crystal  space group  case  method  median free path ℓ of the phonons that carry heat [nm]  median group speed of heat-conducting phonon modes [km s⁻¹]  τ_median of heat-conducting phonons [ps]
TaVO5  P4/n  at 600 K  DFT-r2SCAN  6.9  2.7  2.9
LaCrO3  Pnma  at 300 K  r²SCAN+U  56  3.3  16
GaAl3N4  Pmn21  300 K  DFT-r2SCAN  550  5.2  93
Cu3(PO4)2  P-1  at 600 K  DFT-r2SCAN  5.7  2.9  2.3
Ba3PtSe2  Immm  300 K  r²SCAN+rVV10  26  1.5  17
rynersonite (CaTa2O6)  -  600 K  DFT-r2SCAN  9.6  2.9  2.8
r-BS  R-3m  300 K  r²SCAN+rVV10  250  5.6  39
Ba3FeRhO6  R-3c  at 300 K  r²SCAN+U  32  2.7  9.7
Y3AgSiS7  P63  300 K  DFT-r2SCAN  20  2.5  7.6
chalcopyrite CuInS2  -  300 K  DFT-r2SCAN  230  2.4  79
FeTaTe3  P21/m  300 K  r²SCAN+rVV10  46  1.6  26
Mg2FeF6  P42/mnm  300 K  r²SCAN+U  20  3.2  5.6
Mn3Cr2Si3O12 garnet  -  300 K  r²SCAN+U  20  3.7  4.3
Lu(SeO3)Cl  Pnma  300 K  DFT-r2SCAN  22  2.1  7.5
InTe2Se  P21/m  300 K  r²SCAN+rVV10  6.3  1.5  3.7
Al2GeTe  I-42d  600 K  r²SCAN+rVV10  160  2.5  62